Simulation summary

Compound & Case & Functional & Remark & Quadrupole coupling C_Q of ¹⁷O [MHz] \\
\hline
underdense amorphous InGaZnO$_{4}$ of density 4.75 g/cm³ & O atom (bonded to 2 Ga and 1 Zn; 3.62 Å from the defect) at interstitial H (charge -1; as a hydroxyl; nearest metals Zn at 2.6 Å, Zn at 2.6 Å, In at 2.7 Å, Ga at 2.8 Å and Ga at 3.1 Å) & LAK on r²SCAN geometries & such values missed their lab check; a learned potential made the glass; metals trap two of the electrons, and in HSE06 such forms are almost never as stable as charge +1 & 4.58 \\